[HSE06] Hf₃VO₈ (R-3m, No. 166): maximum local spin moment = 1.185 Bohr magnetons
[optPBE-vdW] Cs2KMoBr6 (Fm-3m): maximum local spin moment = 2.450 Bohr magnetons, isotropic Poisson ratio (VRH) = 0.290, polycrystalline longitudinal sound velocity = 2.746 km s⁻¹, speed of sound (shear waves, polycrystal) = 1.492 km s⁻¹, Θ_D (elastic) = 147.9 K
[r²SCAN] Na₂VS₂F (C2/m, No. 12), shear strain of +1.12% between the [010] and [100] directions: maximum local spin moment = 1.664 Bohr magnetons
[PBEsol+U+SOC] fergusonite gadolinium orthoniobate: maximum local spin moment = 6.807 Bohr magnetons, magnitude of the largest atomic orbital magnetic moment = 0.008 Bohr magnetons
[LDA+U] CsKUBr₆ (F-43m, No. 216): maximum local spin moment = 1.961 Bohr magnetons
[TASK] Ag₃RuF₇ (Cm, No. 8): maximum local spin moment = 1.590 Bohr magnetons
[LDA] CeMnNiGe2 (I-4m2): maximum local spin moment = 2.569 Bohr magnetons
[HSE06+D3(BJ)] VClBr₃ (Pmn2₁, No. 31), pressurized to 2 GPa: maximum local spin moment = 1.052 Bohr magnetons